Task: estimate the DFT (r2SCAN) result for orthorhombic ZnGeO3 (space group Amm2).
Answer: mean Bader charge (Zn) 1.41 e, mean Bader charge (Ge) 2.46 e and mean Bader charge (O) -1.29 e

Task: estimate the DFT (r2SCAN) result for orthorhombic rubidium gold silicide Rb3AuSi4 (space group Pmmn).
Answer: mean Bader charge (Rb) 0.77 e, mean Bader charge (Au) -1.02 e and mean Bader charge (Si) -0.32 e

Q: What does DFT (r2SCAN) give for orthorhombic lanthanum ruthenium nitride La2RuN3 (space group Immm)?
A: The mean Bader charge (La) is 1.85 e, the mean Bader charge (Ru) is 0.84 e and the mean Bader charge (N) is -1.51 e.

Task: estimate the DFT (r2SCAN) result for tetragonal palladium tin antimonide Pd7SnSb2 (space group I4/mmm).
Answer: mean Bader charge (Pd) -0.28 e, mean Bader charge (Sn) 0.84 e and mean Bader charge (Sb) 0.57 e

Task: estimate the r²SCAN+rVV10 result for K3In2I5 (space group C2/m).
Answer: mean Bader charge (K) 0.82 e, mean Bader charge (In) 0.63 e and mean Bader charge (I) -0.75 e

Task: estimate the DFT (r2SCAN) result for HfCu2Ga3 (space group Cmmm).
Answer: mean Bader charge (Hf) 1.37 e, mean Bader charge (Cu) -0.27 e and mean Bader charge (Ga) -0.28 e

Task: estimate the DFT (r2SCAN) result for ScPt2Al (space group Fm-3m).
Answer: mean Bader charge (Sc) 1.68 e, mean Bader charge (Pt) -1.76 e and mean Bader charge (Al) 1.85 e

Task: estimate the r²SCAN+rVV10 result for HgI2-type ZnCl2.
Answer: mean Bader charge (Zn) 1.18 e and mean Bader charge (Cl) -0.59 e